{"formula": "K2FeGeO4", "sg": "Pca21", "xc": "r²SCAN+U", "volume [Å³ per atom]": 16}
{"formula": "Al1 Ca1 N3 Ti1", "sg": "Cc", "xc": "DFT-PBEsol", "shear modulus [GPa]": 61, "Young's modulus [GPa]": 161}
{"formula": "Mo1 Nb1 O5", "sg": "Cm", "case": "temperature: 300", "xc": "r²SCAN+U", "remark": "without scattering by spins", "lattice thermal conductivity in its best direction at 300 K by the Boltzmann equation in r2SCAN+U [W/(m K)]": 13.05, "mean lattice thermal conductivity with one isotope of each element at 300 K by the Boltzmann equation in r2SCAN+U [W/(m K)]": 10.24, "lattice thermal conductivity along a at 300 K by the Boltzmann equation in r2SCAN+U [W/(m K)]": 8.32, "lattice thermal conductivity along b at 300 K by the Boltzmann equation in r2SCAN+U [W/(m K)]": 13.05, "lattice thermal conductivity along c at 300 K by the Boltzmann equation in r2SCAN+U [W/(m K)]": 9.08}
{"formula": "Ta2SiO6", "sg": "P42/mnm", "xc": "DFT-r2SCAN", "formation energy [eV per atom]": -2.9}
{"formula": "YB2C2", "sg": "P4/mbm", "case": "spin-orbit: if heavy", "xc": "isotropic Eliashberg theory in r²SCAN", "superconducting temperature by isotropic Eliashberg theory in r2SCAN, with any correction for spin-orbit coupling [K]": 2.6}
{"formula": "As1 K1 Li2", "sg": "Pmmn", "case": "temperature: 300, mass of: Li, mass: 23.0", "xc": "Boltzmann equation in r²SCAN, with Li's mass set to 23", "mean lattice thermal conductivity at 300 K by the Boltzmann equation in r2SCAN, with one element's mass changed [W/(m K)]": 2.01, "lattice thermal conductivity in its best direction at 300 K by the Boltzmann equation in r2SCAN, with one element's mass changed [W/(m K)]": 3.19, "lattice thermal conductivity in its worst direction at 300 K by the Boltzmann equation in r2SCAN, with one element's mass changed [W/(m K)]": 1.22, "ratio of the best direction's lattice thermal conductivity to the worst's at 300 K by the Boltzmann equation in r2SCAN, with one element's mass changed": 2.62, "mean lattice thermal conductivity with one isotope of each element at 300 K by the Boltzmann equation in r2SCAN, with one element's mass changed [W/(m K)]": 2.04, "mean width of the phonons, as a share of their frequency, at 300 K by the Boltzmann equation in r2SCAN, with one element's mass changed [%]": 2.70}
{"formula": "Cd1 Ga2 P4 Sn1", "sg": "Pc", "xc": "r²SCAN+rVV10", "lattice thermal conductivity in its best direction at 300 K by the Boltzmann equation in r2SCAN [W/(m K)]": 25.46}
{"formula": "CaCuZnTa2N5", "sg": "Cc", "case": "(110) surface", "xc": "DFT-r2SCAN", "remark": "may be polar", "surface energy [J/m²]": 1.4}
{"formula": "(110) Sc1 Ti3 Zn4 surface", "sg": "Im-3m", "xc": "DFT-PBEsol", "surface energy [J/m²]": 1.8}
{"formula": "ZnSnO2", "sg": "Pnnm", "xc": "r²SCAN+rVV10", "calculated least direct gap [eV]": 1.95}
{"formula": "IrGe", "sg": "Pnma", "case": "gap: HSE06", "xc": "Meep, on r²SCAN", "mask's difference in best focus between two pitches [nm]": 5.0, "contrast of the mask's dense lines [%]": 96.3}
{"formula": "(011) rhodium phosphate surface", "sg": "Cmcm", "xc": "DFT-r2SCAN", "surface energy [J/m²]": 1.4}
{"formula": "Y8Pt8O27", "sg": "C2", "xc": "DFT-r2SCAN", "density [g/cm³]": 8.56, "energy above competing phases [meV/atom]": 39, "cohesive energy [eV/atom]": 5.84}
{"formula": "Al1 B1 Be1 S4", "sg": "I-4", "xc": "DFT-HSE06", "calculated least direct gap [eV]": 3.70}
{"formula": "Cu2 Hg1 Si1 Te4", "sg": "I-42m", "xc": "HSE06+D3", "volume [Å³ per atom]": 27}
{"formula": "Mo1 Nb1 Sb2 Te5 Ti1", "sg": "Cm", "xc": "r²SCAN+rVV10", "bulk modulus [GPa]": 98}
{"formula": "NaCu2O3", "sg": "Pmmn", "case": "spin-orbit: if heavy", "xc": "DFT-r2SCAN", "resistivity at 300 K of a square wire 8 nm wide in r2SCAN, with any correction for spin-orbit coupling [μΩ cm]": 9.6}
{"formula": "Ca1 Fe1 O5 Sb1", "sg": "C2/c", "xc": "r²SCAN+U", "density [g/cm³]": 4.73, "energy above competing phases [meV/atom]": 42}
{"formula": "Li1 Zn3", "sg": "P63/mmc", "xc": "DFT-r2SCAN", "net magnetic moment [μB per atom]": 0.0}
{"formula": "Al1 Cu1 Dy1", "sg": "P-62m", "xc": "DFT-r2SCAN", "formation energy [eV per atom]": -0.5}
{"formula": "Mn1 P5 Si3", "sg": "P1", "xc": "DFT-r2SCAN", "volume [Å³ per atom]": 16}
{"formula": "Al3 B1 S2", "sg": "P63/mmc", "xc": "DFT-HSE06", "formation energy [eV per atom]": -0.7}
{"formula": "N3 Sc1 Zr2", "sg": "Pnnm", "xc": "DFT-r2SCAN", "bulk modulus [GPa]": 245}
{"formula": "Cs2 S1 Se1 Te1", "sg": "Cc", "xc": "DFT-r2SCAN", "electronic permittivity by r2SCAN": 5.22}